Simulation summary

When a silicon dangling bond back-bonded to three carbon atoms near the interface of SiO₂ with the (11-20) face of 4H-SiC (Δz = 0.8 Å into 4H-SiC from interface 1) is calculated with HSE06 (remark: one site in one model; shallow levels aren't counted), the stable charge with the Fermi level at the VBM of 4H-SiC is 1 e and the stable charge with the Fermi level at the CBM of 4H-SiC is -1 e.